## Ge1 S2 Sn1 (space group Cm)
PBEsol results
mean S-site bond distance (CN = 6): 2.785 angstrom

## Mg3 S4 Zn1 (space group C2/m)
PBEsol results
mean S-site bond distance (CN = 6): 2.571 angstrom

## Ge3 S5 Sn2 (space group C2/m)
PBEsol results
mean S-site bond distance (CN = 6): 2.757 angstrom